With vdW-DF-C09, we obtain for CdHg2Te4Zn (I-4) a volume per atom of 32 Å3/atom.

With HSE06+D3(BJ), we obtain for C12H12Br2Cl2AuN2 (P-1) (-1.2% uniaxial strain along [100]) a volume per atom of 12 Å3/atom.